Compound, Symmetry, Functional, Average distance from the F site to its 5 nearest neighbors [Å]
monoclinic C10H10F4N2Pt, C2/m, rVV10, 2.177